adsorbate-free Co (0001) facet, surface Co atom (bonded to 9 Co, and to O of the adsorbate; 0.2 Å above the adsorbate-free surface's top heavy atom; one of 2 alike) beside intact adsorbed O3, adsorbed at an areal density of 1.19/nm² by RPBE ΔSCF on r2SCAN+rVV10 geometries (remark: at best metastable, as a reacted form is lower; about the mean of a spin-split line) → XPS chemical shift of Co 2p3/2 from the substrate component 0.08 eV